Calculated properties

Calculations on the reaction [C2H3O2]* + RuCp2 → C5H5* + [C2H3O2]Ru(C5H5) (RuCp2 = bis(cyclopentadienyl)ruthenium) at a full inhibitor layer of acetic acid (bound by AcOH + OH* → C2H3O2* + H2O; 0.7 per nm²) on methylated amorphous SiO2 (a model of SiOCH), with 2.8 Si-CH3 and 1.4 OH per nm² (1.45 nm² cell) with HSE06-D3(BJ)//r2SCAN+rVV10 (remark: not checked against measurements; one patch of a glass that a learned potential made; the by-product is still bonded; the slab may have a lower form) yield an energy of reaction for forming the intermediate from isolated reactants (by-product not yet released) of 2.22 eV.
Calculations on tetragonal (P42/nmc) ZrO2 with Ge on 6.25% of the cation sites (clamped to the polar phase's (001) plane at -2% biaxial strain, in its own lowest orientation, one quasi-random Zr30Ge2O64 cell) with GGA-PBEsol (remark: the same calculation in r2SCAN+rVV10 missed its lab check) yield a tr(ε^S)/3 (static, relative) of 36.3, a static ε^S_33 in the film frame, with the fourfold axis in the film plane of 45.2, a lowest eigenvalue of the clamped static dielectric tensor of 21.3, an intermediate principal value of the clamped static dielectric tensor of 42.3 and a highest principal component of the static clamped-strain permittivity of 45.4.
With DLPNO-CCSD(T)/CBS//B3LYP-D4 plus ωB97M-V/SMD solvation with no outer waters, we obtain for the reaction [Sn(OH)6]²⁻ + HF ⇌ [SnF(OH)5]²⁻ + H2O in aqueous solution (remark: not checked against measurements, and ωB97M-V/SMD's mean absolute error on binding constants is 8.1 log units) a log K_eq at 25 °C of 10.7.
With r²SCAN, we obtain for an O atom (bonded to 1 In, 1 Ga and 1 Zn; 3.18 Å from the defect) at an O vacancy (charge 0; the missing O was bonded to 1 Ga and 2 Zn; nearest metals Ga at 1.4 Å, Zn at 1.6 Å, Zn at 2.4 Å, Zn at 3.2 Å and In at 3.5 Å) in amorphous InGaZnO4 of low density (5.24 g/cm³) (remark: not checked against measurements; a learned potential made the glass; with the core hole its sign may differ) an initial-state O 1s core-level binding energy shift relative to the O average in the defect-free film of -0.60 eV and a ΔE_B(O 1s, initial state) with respect to the same site in the defect-free cell of -0.04 eV.
With PBE0-D3(BJ), we obtain for the gas-phase reaction Zr(nBu)(NMe2)3 → Zr(NMe2)3 + nBu a d(Zr-C) to the leaving ligand in the reactant of 2.271 Å, a summed Wiberg-Mayer bond order to the departing ligand of 0.77, a reciprocal of the compliance constant of the bond that breaks of 157 N/m, an atoms-in-molecules (AIM) charge on the leaving ligand in the reactant of -0.58 e and an unrelaxed electronic dissociation energy of 338 kJ mol⁻¹.
Calculations on the gas-phase dissociation SnHI → SnI + H with ωB97M-V//ωB97X-D3(BJ) (remark: not checked against measurements) yield a BDE at 0 K of 2.47 eV.
Calculations on solid C9H27B3N6 (SMILES CN(C)B1N(C)B(N(C)C)N(C)B(N(C)C)N1C) (molecular crystal, space group P-1, 2 formula units per primitive cell) with PBE0-D4//rev-vdW-DF2 (remark: the same calculation in rev-vdW-DF2 missed its lab check on differences between like compounds) yield a sublimation energy excluding zero-point and thermal contributions of 96.5 kJ mol⁻¹, a ΔH_sub(298 K) estimated as ΔE_static − 2RT of 91.5 kJ mol⁻¹ and a van der Waals (D4) contribution to the static-lattice sublimation energy of 112.6 kJ mol⁻¹.
Calculations on Mg-substituted polar orthorhombic ZrO2 with Mg on 3.12% of cation sites and 1.56% of the O sites vacant to compensate it (film orientation (111), biaxial strain 0%, one Zr31MgO63 SQS, switching path: uniform, polar ↔ spacer layer swap) with r²SCAN (remark: the same calculation in r2SCAN+rVV10 missed its lab check; real films switch at far lower fields) yield an intrinsic coercive field from max. dE/dP along the path, forward switching of 9.1 MV/cm and an intrinsic switching field from the maximum slope of the energy path, backward of 6.6 MV/cm.
Calculations on Zr on Ga's site in zinc-blende GaAs (space group F-43m) (charge +1, no free-carrier scattering, 1e20 defects/cm³) with HSE06 (partly with r2SCAN force constants) + T-matrix and Boltzmann transport (remark: the same calculation in r2SCAN missed its lab check on dopants that give free carriers; the defect's scattering is probably a little low; from a small supercell, whose images affect the defect strongly) yield an average defect scattering rate of 0.5 THz phonons from the force-constant difference alone of 0.087 ns⁻¹, an average defect scattering rate of 1 THz phonons from the force-constant difference alone of 1.8 ns⁻¹, an average defect scattering rate of 1.5 THz phonons from the force-constant difference alone of 16 ns⁻¹, an average defect scattering rate of 2 THz phonons from the force-constant difference alone of 100 ns⁻¹, an average defect scattering rate of 3 THz phonons from the force-constant difference alone of 43 ns⁻¹ and an average defect scattering rate of 4 THz phonons from the force-constant difference alone of 5.0 ns⁻¹.
With HSE06-D3(BJ)//r2SCAN+rVV10, we obtain for the reaction O-H* + Hf(MeCp)2Me2 → O-Hf(MeCp)Me2* + MeCpH (Hf(MeCp)2Me2 = dimethylbis(methylcyclopentadienyl)hafnium) at a full inhibitor layer of bis(dimethylamino)dimethylsilane (bound by SiMe2(NMe2)2 + H* → SiC4H12N* + C2H7N; 1.7 per nm²) on a-HfO2 slab with 6.7 surface OH per nm² (slab cell with a surface area of 1.19 nm²) (remark: not checked against measurements; a surface atom is drawn up, over an unknown barrier; one patch of a glass that a learned potential made) a ΔE_rxn (separated reactants → adsorbed products) of 1.93 eV and a reaction energy between isolated reactants and isolated products of 1.25 eV.
Calculations on an O atom (bonded to 3 In and 1 Ga; 3.75 Å from the defect) at interstitial H (charge +1; as a hydroxyl; nearest metals Ga at 2.4 Å, In at 2.7 Å, Ga at 2.8 Å, Ga at 3.0 Å and In at 3.2 Å) in a-InGaO (In:Ga = 2:1) with r²SCAN (remark: not checked against measurements; a learned potential made the glass; without the cell's charged background, about 0.2 eV higher per unit of positive charge; with the core hole its sign may differ) yield an initial-state O 1s core-level binding energy shift relative to the O average in the defect-free film of 0.22 eV and a ΔE_B(O 1s, initial state) with respect to the same site in the defect-free cell of 0.11 eV.
With RPBE//rev-vdW-DF2, we obtain for the reaction Ru(Me-amd)* + H* → Ru* + HMe-amd* on Ru(0001) (HMe-amd: N,N'-dimethylacetamidine, Me-amd: N,N'-dimethylacetamidinate) (remark: the saddle is only one stage's, and another may be higher; DFT didn't follow the whole path) an E_act vs. separately adsorbed reactants of 1.20 eV.